- ordered In0.375Ga0.625As (P1, No. 1), neutral V_{In} defect (site 3 of 3), 32-atom supercell, elemental reference states: HSE06 (remark: doubtful: it includes the strain energy of another functional's geometry) defect formation energy 4.06 eV